DFT results

compound, symmetry, theory, result
InGaWO6, P-31c, r2SCAN, nearest-neighbour W–O distance 1.92 Å; nearest-neighbour Ga–O distance 1.97 Å; nearest-neighbour In–O distance 2.19 Å
Cs3Sm2AcTe6, C2/m, r2SCAN+rVV10, nearest-neighbour Sm–Te distance 3.17 Å; nearest-neighbour Ac–Te distance 3.31 Å; nearest-neighbour Cs–Te distance 3.73 Å